First-principles data

Cu₂ScYTe₄ [P2/m]
functional: mBJ
calculated bandgap energy: 0.56 eV

SnMgSi₂O₇ [C2], using the MgTiSi₂O₇ cell parameters
functional: hybrid DFT (HSE06)
calculated bandgap energy: 5.93 eV

Cd₂Pd₄Mg₃ [P3̄m1]
functional: LAK
calculated bandgap energy: 0.00 eV

MgGeS₃ [C2/c]
functional: hybrid DFT (HSE06)
calculated bandgap energy: 2.51 eV

TiNb5Co4Ni2 [Imm2]
functional: DFT (PBEsol)
calculated bandgap energy: 0.00 eV

lithium cyanamide (Li₂CN₂) [I4/mmm], biaxially strained by -1% in the (001) plane
functional: DFT (PBEsol)
calculated bandgap energy: 3.67 eV

Ni₂CoNb₃Si₃ [P3m1], biaxially strained by +1% in the (0001) plane
functional: v2-sregTM
calculated bandgap energy: 0.00 eV

C₁₀H₈Cl₂F₂N₂Pt [P1̄], at 0.5 gigapascals
functional: rVV10
calculated bandgap energy: 2.22 eV

TaZrSrBaO₆ [P4/nmm]
functional: rev-vdW-DF2
calculated bandgap energy: 0.00 eV

RbOsBr6 [R-3m], at 1 GPa
functional: hybrid DFT (HSE06)
calculated bandgap energy: 1.05 eV

monoclinic NbTe2 [C2/m]
functional: r²SCAN+D3(BJ)
calculated bandgap energy: 0.00 eV
measured: band gap 0 eV (a metal, no gap)

V4FeAl2O [P-3m1]
functional: hybrid DFT (HSE06)
calculated bandgap energy: 0.00 eV

W₂P₃ [C2/m], using the W₂As₃ cell parameters
functional: DFT (PBEsol)
calculated bandgap energy: 0.00 eV

Cd₄PbSe₅ [R3m]
functional: TASK
calculated bandgap energy: 2.15 eV

AlB₅N₄P₂ [P6̄m2]
functional: GW (G0W0@HSE06)
calculated bandgap energy: 1.82 eV

cubic perovskite calcium zirconate
functional: hybrid DFT (HSE06)
calculated bandgap energy: 4.90 eV

C₉H₁₀N₂ [P2₁]
functional: SCAN+rVV10
calculated bandgap energy: 4.20 eV

CuAuAs₂O₂Se₂ [P4̄m2]
functional: DFT (PBEsol)
calculated bandgap energy: 0.00 eV

C₂₆H₂₆Br₂N₂O₃ [P1̄]
functional: HSE06+D3(BJ)
remark: doubtful: the cell isn't fully relaxed
calculated bandgap energy: 1.77 eV

HfMgTi2Sb2 [I4mm]
functional: vdW-DF-C09
calculated bandgap energy: 0.00 eV

anti-ThCr2Si2-type BiGd₂O₂, biaxially strained by -1% in the (001) plane
functional: hybrid DFT (HSE06)
calculated bandgap energy: 0.00 eV

AgYSe₂ [C2/m], biaxially strained by +1.5% in the (100) plane
functional: hybrid DFT (HSE06)
calculated bandgap energy: 2.71 eV

C₁₈H₁₄O₂Se₂ [P1̄]
functional: HSE06+D3
calculated bandgap energy: 1.39 eV

Mo₄Ti₃ [I4/mmm]
functional: hybrid DFT (HSE06)
calculated bandgap energy: 0.00 eV